Calculated properties

Task: estimate the transition-state theory on ωB97M-V//r2SCAN+rVV10 result for methoxo(methyl)bis(methylcyclopentadienyl)hafnium adsorbed on a full inhibitor layer of butylphosphonic acid (bound by BuPO3H2 + OH* → PC4H10O3* + H2O; 3.4 per nm²) on a-SiO₂ with an OH site density of 4.1 sites/nm² (1.45 nm² cell, gas at 10 Pa) (remark: not checked against measurements; one patch of a glass that a learned potential made; the slab has a lower form; with estimated vibrations).
Answer: log10 of the equilibrium fractional coverage by the intact molecule at 250 °C, ignoring reactions -5.7

Task: estimate the transition-state theory on r2SCAN+rVV10 result for trimethylaluminium adsorbed on a full inhibitor layer of (dimethylamino)trimethylsilane (bound by SiMe3(NMe2) + H* → SiC3H9* + C2H7N; 2.7 per nm²) on a-Al₂O₃ with an OH site density of 7.2 sites/nm² (1.11 nm² cell, gas at 10 Pa) (remark: not checked against measurements; one patch of a glass that a learned potential made; the slab has a lower form; with estimated vibrations).
Answer: log10 of the equilibrium fractional coverage by the intact molecule at 250 °C, ignoring reactions -6.8

Task: estimate the transition-state theory on rev-vdW-DF2//r2SCAN+rVV10 result for tetrakis(dimethylamido)titanium adsorbed on a full inhibitor layer of bis(dimethylamino)dimethylsilane (bound by SiMe2(NMe2)2 + H* → SiC4H12N* + C2H7N; 2.0 per nm²), less one molecule per cell, on amorphous TiO2 with 4.1 OH per nm² (1.46 nm² cell, gas at 10 Pa) (remark: not checked against measurements; one patch of a glass that a learned potential made; with estimated vibrations).
Answer: log10 of the equilibrium fractional coverage by the intact molecule at 250 °C, ignoring reactions -10.2

Task: estimate the transition-state theory on rev-vdW-DF2//r2SCAN+rVV10 result for TiBr4 adsorbed on clean (111) surface of copper (0.88 nm² cell, gas at 10 Pa) (remark: this method missed its lab check on desorption).
Answer: log10 of the equilibrium fractional coverage by the intact molecule at 250 °C, ignoring reactions -1.2

Task: estimate the transition-state theory on optB88-vdW//r2SCAN+rVV10 result for tris(tert-butoxy)(hydroxy)silane adsorbed on bare Ru(0001) (1.01 nm² cell, gas at 10 Pa) (remark: not checked against measurements; crowded by its periodic images).
Answer: log10 of the equilibrium fractional coverage by the intact molecule at 250 °C, ignoring reactions 0.0

Q: What does transition-state theory on rev-vdW-DF2//r2SCAN+rVV10 give for MoO2Cl2 adsorbed on a full inhibitor layer of hexamethyldisilazane (bound by SiMe3(NHSiMe3) → Si2C6H18N* + ½ H2; 1.7 per nm²), less one molecule per cell, on clean (100)-oriented TiN surface (1.78 nm² cell, gas at 10 Pa) (remark: not checked against measurements; its electronic state is in doubt; with estimated vibrations)?
A: The log10 of the equilibrium fractional coverage by the intact molecule at 400 °C, ignoring reactions is 0.0.

Q: What does transition-state theory on rev-vdW-DF2//r2SCAN+rVV10 give for butyltrihydroxysilane adsorbed on a-Si₃N₄ with 4.3 NH₂/nm² and 4.3 NH/nm² (1.16 nm² cell, gas at 10 Pa) (remark: not checked against measurements; one patch of a glass that a learned potential made; the slab has a lower form)?
A: The log10 of the equilibrium fractional coverage by the intact molecule at 250 °C, ignoring reactions is -4.1.

Task: estimate the transition-state theory on r2SCAN+rVV10 result for tetrakis(dimethylamido)hafnium adsorbed on a full inhibitor layer of bis(dimethylamino)dimethylsilane (bound by SiMe2(NMe2)2 + 2 H* → SiC4H13N* + C2H7N; 2.0 per nm²) on a-WO₃ with 4.1 OH/nm² (W native oxide model) (1.46 nm² cell, gas at 10 Pa) (remark: not checked against measurements; one patch of a glass that a learned potential made; other bonds change too; with estimated vibrations).
Answer: log10 of the equilibrium fractional coverage by the intact molecule at 250 °C, ignoring reactions -8.9

Task: estimate the transition-state theory on HSE06-D3(BJ)//r2SCAN+rVV10 result for bis(ethylcyclopentadienyl)ruthenium adsorbed on a full inhibitor layer of aniline (bound by aniline + OH* → C6H6N* + H2O; 4.2 per nm²), less one molecule per cell, on amorphous HfO2 with 6.7 OH per nm² (1.19 nm² cell, gas at 10 Pa) (remark: not checked against measurements; one patch of a glass that a learned potential made; with estimated vibrations).
Answer: log10 of the equilibrium fractional coverage by the intact molecule at 250 °C, ignoring reactions -6.9

Q: What does transition-state theory on r2SCAN+rVV10 give for MoCl5 adsorbed on a full inhibitor layer of iodoethane (bound by EtI → C2H4* + I* + ½ H2; 2.7 per nm²) on clean (110) surface of tungsten (1.48 nm² cell, gas at 10 Pa) (remark: not checked against measurements; it binds more strongly between the inhibitors; the adsorbed precursor is ionized, so this holds only at about one per cell; with estimated vibrations)?
A: The log10 of the equilibrium fractional coverage by the intact molecule at 400 °C, ignoring reactions is -0.7.

Q: What does transition-state theory on ωB97M-V//r2SCAN+rVV10 give for HfCl4 adsorbed on amorphous InGaZnO4 with 6.9 OH per nm² (1.16 nm² cell, gas at 10 Pa) (remark: not checked against measurements; includes a rearrangement of the surface; one patch of a glass that a learned potential made; the adsorbed molecule has a nearly broken bond; the slab has a lower form)?
A: The log10 of the equilibrium fractional coverage by the intact molecule at 250 °C, ignoring reactions is 0.0.

Q: What does transition-state theory on optB88-vdW//r2SCAN+rVV10 give for HfCl4 adsorbed on a full inhibitor layer of ethanol (bound by EtOH → C2H5O* + ½ H2; 5.4 per nm²) on clean (0001) surface of cobalt (1.47 nm² cell, gas at 10 Pa) (remark: not checked against measurements; it binds more strongly between the inhibitors; rates may be too high at low temperature; with estimated vibrations)?
A: The log10 of the equilibrium fractional coverage by the intact molecule at 250 °C, ignoring reactions is -8.8.